Computed values

Q: What does LAK on r²SCAN geometries give for an H atom (of a hydroxyl; nearest O at 0.978 and 2.30 Å; its O has In at 2.13 Å (which has 4 O), In at 2.25 Å (6 O), In at 2.40 Å (6 O)) at an O vacancy holding two H (charge +2; as one H on metal and a hydroxyl; the missing O was bonded to 2 In and 2 Zn; nearest metals In at 1.9 Å, In at 2.1 Å, Zn at 2.4 Å, Zn at 3.1 Å and Ga at 3.6 Å) in low-density non-crystalline InGaZnO4 (mass density 5.53 g/cm³) (remark: such values missed their lab check, which had only other elements; a learned potential made the glass)?
A: The electric quadrupole coupling constant C_Q of the ²H nucleus is 0.262 MHz and the quadrupolar asymmetry is 0.04.

Q: What does PBEsol give for Ir on Al's site in Al3Sc [Pm-3m] (remark: not checked against measurements)?
A: The relative formation energy of Ir (most stable site = 0) under extreme Al-rich conditions, at which a native defect forms at no energy cost is 0.00 eV, the relative formation energy of Ir (most stable site = 0) under extreme Sc-rich conditions, at which a native defect forms at no energy cost is 0.00 eV and the defect formation energy relative to the lowest-energy Ir site, with chemical potentials halfway between their extremes is 0.00 eV.

Q: What does r²SCAN-D4//ωB97X-D3(BJ) give for gaseous GeF(OH)2 (name: fluorodihydroxogermanium) (remark: not checked against measurements)?
A: The IE_v is 9.60 eV, the adiabatic ionisation energy is 8.52 eV, the VEA is 1.79 eV, the AEA is 2.72 eV and the anion vertical detachment energy is 3.44 eV.

Q: What does HSE06 give for Ni on the Ga site (Ni_Ga) in β-Ga2O3 [C2/m, no. 12] (in its lowest form at each charge) (remark: not checked against measurements)?
A: The trap level E_t − E_v (1−/0) is 1.76 eV, the linear pressure coefficient of ε(0/-1) − E_VBM is 32 meV/GPa and the linear pressure coefficient of E_CBM − ε(0/-1) is 14 meV/GPa.

Task: estimate the r2SCAN result for a Ca interstitial defect (Ca_i) in Si-I (in its lowest form at each charge).
Answer: trap level E_t − E_v (1+/2+) 0.58 eV, linear pressure coefficient of ε(+2/+1) − E_VBM -18 meV/GPa and linear pressure coefficient of E_CBM − ε(+2/+1) 0 meV/GPa

Q: What does rev-vdW-DF2 give for the surface reaction CH3CH_ads → CH3_ads + CH_ads over W(110) (remark: this method missed its lab check)?
A: The activation energy from the adsorbed reactant is 0.90 eV.

Q: What does r²SCAN+rVV10 give for the reaction O-SiMe3* + Al2Me6 → O-Al2Me5* + SiMe4 (inhibitor's displacement; following O-H* + SiMe3(NMe2) → O-SiMe3* + HNMe2; the grafted Si is bonded to one O of the surface) on hydroxylated α-Al2O3(0001), with 15.3 bridging OH per nm² (1.37 nm² cell) (remark: not checked against measurements)?
A: The precursor-state adsorption energy before reaction (negative = bound) is -0.75 eV and the best-site reaction energy including product desorption, from separated reactants to separated products (best of the sites found) is -1.00 eV.

Q: What does LAK give for Pd3Bi [Pmma] (r2SCAN structure, axes c < b < a)?
A: The ballistic-limit conductance per cross-sectional area, current crossing the (001) plane is 0.471 ×10¹⁵ S/m², the ballistic-limit conductance per cross-sectional area, current crossing the (100) plane is 0.368 ×10¹⁵ S/m², the ballistic-limit conductance per cross-sectional area, current crossing the (010) plane is 0.345 ×10¹⁵ S/m², the ballistic-limit conductance per cross-sectional area, current crossing the (110) plane is 0.353 ×10¹⁵ S/m², the ballistic-limit conductance per cross-sectional area, current crossing the (101) plane is 0.462 ×10¹⁵ S/m² and the ballistic-limit conductance per cross-sectional area, current crossing the (011) plane is 0.415 ×10¹⁵ S/m².

Q: What does B3LYP-D4/C-PCM give for Si–Ge bond cleavage in SiH2F-GeH3 (a cluster model of SiGe) by HF in aqueous solution (3 further explicit waters, etchant at 1 mol/L, associative path) (remark: this method missed its lab check; ωB97M-V's barriers for Ge and SiGe are far above those from measured etch rates)?
A: The rise in G at 25 °C evaluated between the same two points as the ωB97M-V barrier is 89.0 kJ/mol.

Q: What does binary-encounter-Bethe (BEB) theory on Hartree-Fock orbitals with an ωB97M-V threshold give for gaseous Si(CF3)F (name: fluoro(trifluoromethyl)silicon) (remark: not checked against measurements)?
A: The σ_ion (total, electron impact, 100 eV) is 7.75 Å², the σ_ion (total, electron impact, 200 eV) is 6.99 Å², the σ_ion (total, electron impact, 500 eV) is 4.57 Å² and the σ_ion (total, electron impact, 1000 eV) is 2.90 Å².

Task: estimate the HSE06 (relaxed in HSE06) result for oxygen vacancy (V_O) in amorphous indium zinc oxide with In:Zn = 1:2 (156-atom sample no. 4, Fermi level at the conduction band minimum, against ½O2) (remark: a learned potential made the glass; not checked against measurements).
Answer: formation energy of the energetically most favourable site, charge +2 1.43 eV and formation energy of the energetically most favourable site, charge 0 2.49 eV

Q: What does transition-state theory on PBE0-D3(BJ) give for the gas-phase reaction TeH(OtBu) → Te + tBuOH (remark: not checked against measurements; the products need a change of spin)?
A: The log10 of the HPL rate constant k∞ in s⁻¹ at 200 °C is -4.2, the log10 of the HPL rate constant k∞ in s⁻¹ at 300 °C is -1.2 and the log10 of the HPL rate constant k∞ in s⁻¹ at 400 °C is 1.0.

Q: What does r2SCAN give for N at the coincidence interface of Rh(111) with TiN(001) (one solute atom per 1.00 nm², matched at 16:11 surface cells, rotated by 4.3°, TiN strained by 2.4% and -0.8%) (remark: this method missed its lab check; an idealized interface, with no sites tried inside the TiN; the host has moments that may be an artifact)?
A: The free-surface minus interface segregation energy per solute atom (Rice-Wang, negative = embrittling), with the solute on the Rh fracture surface is -1.29 eV and the change in ideal work of separation per area, solute remaining on the Rh surface is -0.21 J/m².

Q: What does optB88-vdW//rev-vdW-DF2 give for the reaction CH2C(C)CH2* → CH2CC* + CH2* on Mo/N-terminated β-Mo2N(001) (remark: the same calculation in rev-vdW-DF2 missed its lab check; the program warned about an electronic state)?
A: The activation energy from the adsorbed reactant is 1.58 eV.

Task: estimate the scalar-relativistic r²SCAN result for a free pair of neutral rhodium and antimony atoms (lowest electronic state found, relative to the separate atoms) (remark: not checked against measurements).
Answer: energy relative to the separated atoms at R = 0.35 Å 8786.4 eV, energy relative to the separated atoms at R = 0.4 Å 6055.8 eV, energy relative to the separated atoms at R = 0.45 Å 4371.4 eV, energy relative to the separated atoms at R = 0.5 Å 3253.3 eV, energy relative to the separated atoms at R = 0.6 Å 1856.8 eV and energy relative to the separated atoms at R = 0.7 Å 1064.2 eV

Task: estimate the r²SCAN+rVV10//rev-vdW-DF2 result for the reaction Co(iPr-dad)2* → Co(CH3CH(CH3)NCHCNCH(CH3)CH3)(iPr-dad)* + H* on Si-terminated CoSi2(111) (iPr-dad: 1,4-diisopropyl-1,4-diazabutadiene) (remark: the same calculation in rev-vdW-DF2 missed its lab check).
Answer: activation energy from the adsorbed reactant 0.85 eV and transition-state energy relative to the gas-phase reactant -0.59 eV